DFT results

According to r2SCAN meta-GGA, Er2RhSi3 [P63/mmc] has a shortest Si–Si distance of 2.34 Å, a first-neighbor distance r(Rh–Si) of 2.35 Å, a first-neighbor distance r(Er–Rh) of 2.98 Å and a first-neighbor distance r(Er–Si) of 3.00 Å.
According to r2SCAN meta-GGA, HfTiRuRh [P4mm] has an imaginary part of the interband dielectric function at 0.5 eV of 54, an imaginary part of the interband dielectric function at 0.75 eV of 38, an imaginary part of the interband dielectric function at 1 eV of 22, an imaginary part of the interband dielectric function at 1.25 eV of 20, an imaginary part of the interband dielectric function at 1.5 eV of 20 and an imaginary part of the interband dielectric function at 2 eV of 16.
At the r²SCAN+rVV10 level, Tl2InUTe4 [P2/m] shows an intraband plasma frequency of 1.48 eV, an RMS Fermi velocity of 3.13 ×10⁵ m/s, a ρλ of 81.3 ×10⁻¹⁶ Ω m², an ω_p,min of 0.67 eV, a largest intraband plasma frequency of 2.05 eV and a figure of merit ρλ along the optimal transport axis of 43.8 ×10⁻¹⁶ Ω m².
At the r2SCAN meta-GGA level, SrTcPH [P4/nmm] shows an electric field gradient (EFG) V_zz at strontium nuclei of -1.66 ×10²¹ V/m², a quadrupole asymmetry parameter for strontium of 0.00, an unsigned quadrupole coupling constant (QCC) of Sr of 12.2 MHz, a highest-frequency Sr NQR line of 2.04 MHz, an electric field gradient (EFG) V_zz at technetium nuclei of 7.70 ×10²¹ V/m² and a quadrupole asymmetry parameter for technetium of 0.00.
According to r²SCAN+rVV10, C17H16Cl3N3O [P-1] has an average Bader volume of C of 10.0 Å³, an average Bader volume of H of 6.2 Å³, an average Bader volume of O of 14.4 Å³, an average Bader volume of N of 12.8 Å³ and an average Bader volume of Cl of 30.8 Å³.
At the r2SCAN meta-GGA level, Y2Sc3 [R-3m] shows a reflectance trough wavelength of 410 nm and a minimum reflectance of the dip of 43 %.
At the r²SCAN+rVV10 level, AgFe2GaTe4 [I-42m] shows an in-plane (ab) electron effective mass of 1.5 m_0 and a c-axis electron effective mass of 1.4 m_0.
At the r2SCAN meta-GGA level, NbWSi4 [C2/m] shows an unscreened plasma energy of the conduction electrons of 4.25 eV, a minimum unscreened ħω_p over polarizations of 3.22 eV, an energy of the lowest-lying plasmon of 21.12 eV, a solar absorptance of an opaque sample of 53 %, a T_lum (film thickness 10 nm) of 19 % and an energy width ΔE of the hyperbolic window of 0.00 eV.
According to r²SCAN+U+rVV10, MnPa6Br15 [Im-3m] has a magnitude of the Mn spin magnetic moment with spin-orbit coupling of 1.11 μ_B, a magnitude of the Pa spin magnetic moment with spin-orbit coupling of 0.84 μ_B and a total spin mag. moment incl. SO coupling of 6.34 μB per formula unit.
According to r2SCAN meta-GGA, Hf3WAl8 [R3m] has a DOS(E_F) of 0.38 per eV per atom.
According to r2SCAN meta-GGA, ZrMn3Ni12 [P4/mmm] has a V/N of 11.6 Å3/atom.
At the r2SCAN meta-GGA level, Na4Au2BiAs [Amm2] shows an electric field gradient (EFG) V_zz at bismuth nuclei of -32.9 ×10²¹ V/m², a quadrupole asymmetry parameter for bismuth of 0.77, an unsigned quadrupole coupling constant (QCC) of Bi of 336 MHz, a highest-frequency Bi NQR line of 53.2 MHz, an electric field gradient (EFG) V_zz at arsenic nuclei of -10.1 ×10²¹ V/m² and a quadrupole asymmetry parameter for arsenic of 0.11.